Crystal & Space group & Functional & Result \\
\hline
Rb2CuFeCl6 & Fm-3m & DFT-HSE06 & size of the largest magnetic moment inside any iron atomic sphere 4.05 Bohr magnetons \\
Ag5OF5 & C2/m & DFT-HSE06 & size of the largest magnetic moment inside any oxygen atomic sphere 0.63 Bohr magnetons; size of the largest magnetic moment inside any silver atomic sphere 0.26 Bohr magnetons \\
CaLaFeTiO6 & Pc & DFT-HSE06 & size of the largest magnetic moment inside any iron atomic sphere 4.03 Bohr magnetons \\
RbNaPa2S5 & I4/mcm & DFT-HSE06 & size of the largest magnetic moment inside any protactinium atomic sphere 0.85 Bohr magnetons \\